When CaLaAsSe (No. 160) (temp. 600 K) is calculated with r²SCAN+rVV10, the κL is 3.2 W/m·K, the isotopically pure κph is 3.2 W/m·K, the lattice thermal conductivity κL for 100 nm grains is 2.5 W/m·K, the phononic thermal diffusivity is 2.2 mm²/s, the heat capacity at constant volume (Cv) is 1.46 MJ/(m³ K) and the mode-heat-capacity-weighted average anharmonic linewidth as a percentage of frequency is 1.9.
When La2SiO4(CO3) (No. 2) (temp. 600 K) is calculated with DFT-r2SCAN, the intragranular κ_lat along the a axis (grain size 100 nm) is 1.4 W/m·K, the grain-interior phonon thermal conductivity parallel to b at 100 nm grain size is 1.3 W/m·K and the intragrain lattice thermal conductivity along c for a grain size of 100 nm is 1.2 W/m·K.
We ran r²SCAN + spin-orbit coupling on holes in Be2Sn2AsP3 (C2) (remark: The undoped crystal's own electrons and holes change the coefficient by 10 μV/K or more up to 10¹⁸ per cm³ at 900 K, and the second set's often at heavier doping and lower temperature too. Those values hang on the gap, and on giving electrons and holes the same relaxation time. r2SCAN usually makes a gap too narrow. HSE06 gives these bands a gap of 1.44 eV) and found that its Seebeck coefficient (1e+18 cm⁻³ doping, 300 K) is 390 μV/K, its Seebeck coefficient (1e+19 cm⁻³ doping, 300 K) is 213 μV/K, its Seebeck coefficient (1e+20 cm⁻³ doping, 300 K) is 101 μV/K and its Seebeck coefficient (1e+21 cm⁻³ doping, 300 K) is 40 μV/K.
We ran r²SCAN+rVV10 and HSE06 on NaGdCl4 (P-1) and found that its highest polar LO phonon frequency is 305 1/cm.
We ran r²SCAN+rVV10 on copper chromium selenophosphate (No. 5) and found that its V/N is 22 Å^3/atom.
When MnInCrO4 (Imma) is calculated with r²SCAN+U, the phonon cut-off frequency ν_max is 645 1/cm, the frequency of the highest longitudinal optical (LO) mode at the Γ point is 645 1/cm, the phonon band center is 353 1/cm, the first-moment Debye temperature is 678 K, the maximum phonon gap is 0 1/cm and the E_ZPE is 65.7 meV per atom.
We ran r²SCAN + spin-orbit coupling on p-type carriers in AgCd2GaTe4 (No. 121) (remark: The undoped crystal's own electrons and holes change the coefficient by 10 μV/K or more up to 10¹⁸ per cm³ at 900 K, and the second set's often at heavier doping and lower temperature too. Those values hang on the gap, and on giving electrons and holes the same relaxation time. r2SCAN usually makes a gap too narrow. HSE06 gives these bands a gap of 1.18 eV) and found that its Seebeck coefficient (1e+18 cm⁻³ doping, 300 K) is 433 μV/K, its Seebeck coefficient (1e+19 cm⁻³ doping, 300 K) is 250 μV/K, its Seebeck coefficient (1e+20 cm⁻³ doping, 300 K) is 108 μV/K and its Seebeck coefficient (1e+21 cm⁻³ doping, 300 K) is 33 μV/K.
When indium gallium zinc oxide (No. 160) is calculated with DFT-r2SCAN, the pressure coefficient of the highest-frequency mode is 5.3 cm-1/GPa, the Grüneisen parameter of the highest-frequency mode is 1.49, the minimum mode Grüneisen parameter γ_min (ω ≥ 50 cm-1) is -0.4 and the bulk modulus B is 181 GPa.
We ran r²SCAN + spin-orbit coupling on free carriers (electrons) in ErSCl (No. 59) and found that its (S²σ/τ)_max at T = 300 K is 17 ×10¹⁰ W/(m K² s), its (S²σ/τ)_max at T = 600 K is 52 ×10¹⁰ W/(m K² s) and its (S²σ/τ)_max at T = 900 K is 83 ×10¹⁰ W/(m K² s).
When WMoSe4 (No. 187) is calculated with HSE06 + spin-orbit coupling, the intrinsic electrical conductivity in the a direction divided by the relaxation time at 600 K is 5.5e-05 ×10¹⁸ per Ω m s, the intrinsic electrical conductivity in the a direction divided by the relaxation time at 900 K is 0.0060 ×10¹⁸ per Ω m s, the c-axis electrical conductivity per relaxation time σ/τ of the undoped material at 600 K is 1.5e-05 ×10¹⁸ per Ω m s and the c-axis electrical conductivity per relaxation time σ/τ of the undoped material at 900 K is 0.0017 ×10¹⁸ per Ω m s.
When p-type carriers in rocksalt tin selenide (No. 225) is calculated with HSE06 + spin-orbit coupling, the (S²σ/τ)_max at T = 300 K is 28 ×10¹⁰ W/(m K² s), the (S²σ/τ)_max at T = 600 K is 77 ×10¹⁰ W/(m K² s) and the (S²σ/τ)_max at T = 900 K is 130 ×10¹⁰ W/(m K² s).
When CaAu2O4 (No. 88) (temp. 600 K) is calculated with DFT-r2SCAN, the lattice thermal conductivity κL in the a direction is 5.2 W/m·K, the lattice thermal conductivity along the b axis is 5.2 W/m·K and the lattice thermal conductivity along the c axis is 5.8 W/m·K.
We ran r²SCAN+rVV10 on BeSnSb2 (No. 122) (temp. 300 K) and found that its lattice thermal conductivity κL in the a direction is 21 W/m·K, its lattice thermal conductivity along the b axis is 21 W/m·K and its lattice thermal conductivity along the c axis is 18 W/m·K.
We ran DFT-r2SCAN on LiSrB3S6 (No. 9) and found that its highest longitudinal piezoelectric constant e is 0.16 C/m², its largest longitudinal piezoelectric modulus d is 5.2 pC/N, its maximum shear piezoelectric coefficient d is 10.3 pC/N, its magnitude of dh is 2.3 pC/N, its maximum g33 over all directions is 77.2 mV m/N and its maximum piezoelectric coupling k² for the thickness mode is 0.6 %.
When bismuth selenoiodide (No. 62) is calculated with HSE06 + spin-orbit coupling, the intrinsic electrical conductivity in the a direction divided by the relaxation time at 900 K is 0.0011 ×10¹⁸ per Ω m s, the intrinsic electrical conductivity in the b direction divided by the relaxation time at 900 K is 0.0055 ×10¹⁸ per Ω m s and the c-axis electrical conductivity per relaxation time σ/τ of the undoped material at 900 K is 0.0018 ×10¹⁸ per Ω m s.
When electrons in SrAg2Si2 (I4/mmm) is calculated with r²SCAN + spin-orbit coupling (remark: The undoped crystal's own electrons and holes change the coefficient by 10 μV/K or more up to 10²¹ per cm³ at 300 K, up to 10²¹ at 600 K and up to 10²¹ at 900 K, and the second set's often at heavier doping and lower temperature too. Those values, of which some even have their sign reversed, hang on the overlap, and on giving electrons and holes the same relaxation time. r2SCAN can close a real gap), the Seebeck coefficient (1e+18 cm⁻³ doping, 300 K) is 0 μV/K, the Seebeck coefficient (1e+19 cm⁻³ doping, 300 K) is 0 μV/K, the Seebeck coefficient (1e+20 cm⁻³ doping, 300 K) is 0 μV/K and the Seebeck coefficient (1e+21 cm⁻³ doping, 300 K) is 0 μV/K.